Computed values

Calculations on the band of the Si-O stretch of OH bonded to Si (mixed with the motion of the slab's own bonds; the lower in wavenumber of 2 such; 2 modes per cell) at the reacting site after the step O-H* + SiMe3(NEt2) → O-SiMe2(NEt2)* + CH4 on α-cristobalite SiO2(101) surface with 4.9 single silanol groups per nm² (cell area 1.6 nm²) with rev-vdW-DF2 (remark: the product may have lower forms) yield a mean bond distance of the stretching bonds of 1.643 Å.